{"formula": "Fe3PtNi8", "sg": "Pmmm", "xc": "DFT-PBEsol", "maximum first-shell bond length around nickel [Å]": 2.575}
{"formula": "Ni5AuSn2", "sg": "Amm2", "case": "uniaxial strain ∥ [010]: -3%", "xc": "DFT-PBEsol", "remark": "doubtful", "maximum first-shell bond length around nickel [Å]": 2.761}
{"formula": "NiAl4", "sg": "C2/m", "case": "P = 10 GPa", "xc": "DFT (LDA)", "maximum first-shell bond length around nickel [Å]": 2.699, "relative volume change [%]": -8.385}
{"formula": "B31 NiSi", "case": "+2.4% (001) biaxial strain", "xc": "DFT-PBEsol", "maximum first-shell bond length around nickel [Å]": 2.711, "out-of-plane strain normal to (001) [%]": -2.476}
{"formula": "Au2Ni3Sn2", "sg": "Cm", "case": "-1.6% uniaxial strain along [010]", "xc": "DFT-PBE", "maximum first-shell bond length around nickel [Å]": 2.798, "average transverse strain [%]": 0.682}
{"formula": "La2NiO4", "sg": "Fmmm", "case": "+1.2% (110) biaxial strain", "xc": "DFT-PBEsol", "maximum first-shell bond length around nickel [Å]": 1.912, "out-of-plane strain normal to (110) [%]": -1.300}
{"formula": "orthorhombic Ni3Sn2", "xc": "DFT-PBEsol", "maximum first-shell bond length around nickel [Å]": 2.868}
{"formula": "Co2Pt5NiSi8", "sg": "Cm", "case": "uniaxial strain ∥ [100]: -1%", "xc": "DFT-PBEsol", "maximum first-shell bond length around nickel [Å]": 2.791, "average transverse strain [%]": 0.324}
{"formula": "HfNiSi2", "sg": "Pmn21", "case": "-1.5% uniaxial strain along [100]", "xc": "DFT-PBE", "maximum first-shell bond length around nickel [Å]": 2.642, "average transverse strain [%]": 0.598}
{"formula": "Pt4Pd3NiSi8", "sg": "Pm", "case": "+3% biaxial strain in the (001) plane", "xc": "DFT (r2SCAN)", "maximum first-shell bond length around nickel [Å]": 3.004, "out-of-plane strain normal to (001) [%]": -2.529}
{"formula": "NiVAs2", "sg": "Pmn21", "case": "uniaxial strain ∥ [100]: -0.8%", "xc": "DFT-PBEsol", "maximum first-shell bond length around nickel [Å]": 2.922, "average transverse strain [%]": 0.246}
{"formula": "Ni2Ge", "sg": "Pnma", "case": "-1.5% (001) biaxial strain", "xc": "DFT-PBE", "maximum first-shell bond length around nickel [Å]": 2.777, "out-of-plane strain normal to (001) [%]": 1.605}
{"formula": "NiSbSe4", "sg": "P2/m", "case": "+0.75% (001) biaxial strain", "xc": "DFT-PBEsol", "maximum first-shell bond length around nickel [Å]": 2.471, "out-of-plane strain normal to (001) [%]": -0.651}
{"formula": "Fe3CoNi2", "sg": "C2/m", "case": "uniaxial strain ∥ [001]: +1%", "xc": "DFT-PBE", "maximum first-shell bond length around nickel [Å]": 2.559, "average transverse strain [%]": -0.314}
{"formula": "Ag3CuNi2Sn2", "sg": "Pm", "case": "-2% biaxial strain in the (001) plane", "xc": "DFT-PBEsol", "maximum first-shell bond length around nickel [Å]": 3.074, "out-of-plane strain normal to (001) [%]": 2.805}
{"formula": "Fe4PtPdNi2", "sg": "Pmm2", "case": "-4.5% (100) biaxial strain", "xc": "DFT-PBEsol", "maximum first-shell bond length around nickel [Å]": 2.604, "out-of-plane strain normal to (100) [%]": 5.611}
{"formula": "Fe2Ni2O", "sg": "Cmmm", "case": "uniaxial strain ∥ [001]: +0.75%", "xc": "DFT-PBEsol", "maximum first-shell bond length around nickel [Å]": 1.913, "average transverse strain [%]": -0.221}
{"formula": "MnNiF4", "sg": "Cmmm", "case": "uniaxial strain ∥ [100]: -1.6%", "xc": "DFT-PBEsol", "maximum first-shell bond length around nickel [Å]": 2.031, "average transverse strain [%]": 0.324}
{"formula": "orthorhombic NiGe", "sg": "Pnma", "xc": "DFT (LDA)", "maximum first-shell bond length around nickel [Å]": 2.761}
{"formula": "Ni2Cu3Al", "sg": "Pm", "case": "-2.4% (001) biaxial strain", "xc": "DFT-PBE", "maximum first-shell bond length around nickel [Å]": 2.641, "out-of-plane strain normal to (001) [%]": 1.699}
{"formula": "Fe7Co5Ni2", "sg": "P2/m", "case": "uniaxial strain ∥ [001]: -1%", "xc": "DFT-PBEsol", "maximum first-shell bond length around nickel [Å]": 2.806, "average transverse strain [%]": 0.441}
{"formula": "PtNi3Si4", "sg": "Cmc21", "case": "uniaxial strain ∥ [010]: -0.8%", "xc": "DFT-PBE", "maximum first-shell bond length around nickel [Å]": 2.786, "average transverse strain [%]": 0.260}
{"formula": "Co2NiSi6", "sg": "Immm", "xc": "DFT-PBEsol", "maximum first-shell bond length around nickel [Å]": 2.330}
{"formula": "Fe2Pt3Ni3", "sg": "Cmmm", "case": "P = 15 GPa", "xc": "DFT-PBE", "maximum first-shell bond length around nickel [Å]": 2.746, "relative volume change [%]": -6.040}